Calculated properties

1. cubic gallium monoarsenide, Ga-site Na, in its lowest form at each charge: r2SCAN relaxation volume (charge state -2, electron reservoir at the VBM) 14.2 Å³, charge-state -2 relaxation volume, Fermi level pinned to the conduction band edge -21.3 Å³, strain derivative of the defect formation energy, dE_f/dε, for biaxial tension in the (001) plane, q = -2, EF at the VBM -73 meV/%, dE_f/dε (uniaxial stress ∥ [110], tensile ε > 0, q = -2, EF = E_VBM) -36 meV/%
2. hafnium diboride (P6/mmm), O at an interstitial site, most stable site, O next to 1 B: r2SCAN (remark: rough, from a coarse k-mesh) trace of the relaxation volume tensor 11.5 Å³
3. boron nitride (F-43m), N-site S paired with a vacancy on the B sublattice, in its lowest form at each charge: DD-r²SCAN (remark: not checked against measurements) relaxation volume (charge state -1, electron reservoir at the VBM) 6.3 Å³, charge-state -1 relaxation volume, Fermi level pinned to the conduction band edge 5.7 Å³, strain derivative of the defect formation energy, dE_f/dε, for biaxial tension in the (001) plane, q = -1, EF at the VBM -254 meV/%, lowest slope of formation energy vs. tensile strain among defect orientations, uniaxial stress along [110], charge -1, Fermi level at the valence band maximum -232 meV/%, max ∂E_form/∂ε for [110] uniaxial stress, tension positive, maximum taken over orientations, charge state q = -1, εF = VBM -25 meV/%
4. rhombohedral LaAlO3 (R-3c), N on O's site next to a vacancy of Al, in its lowest form at each charge: r2SCAN (remark: rough, as the host's stress is far from linear; not checked against measurements) relaxation volume (charge state +2, electron reservoir at the VBM) 7.0 Å³, charge-state +2 relaxation volume, Fermi level pinned to the conduction band edge 5.1 Å³, strain derivative of the defect formation energy, dE_f/dε, for biaxial tension in the (001) plane, q = +2, EF at the VBM -159 meV/%, lowest slope of formation energy vs. tensile strain among defect orientations, uniaxial stress along [100], charge +2, Fermi level at the valence band maximum -109 meV/%, max ∂E_form/∂ε for [100] uniaxial stress, tension positive, maximum taken over orientations, charge state q = +2, εF = VBM 7 meV/%